SnS2 (tin disulfide) [#166], at 2 GPa by r2SCAN+D3(BJ) => electron effective mass m* 0.42 mₑ
α-quartz GeO2 [P3121], -0.75% uniaxial strain along [1-100] by GLLB-SC => electron effective mass m* 0.47 mₑ
ScIn2Ga2N5 [#71] by DFT-PBEsol => electron effective mass m* 0.26 mₑ
Cd2Pb2SeTe3 [#42] by DFT-PBEsol => electron effective mass m* 0.27 mₑ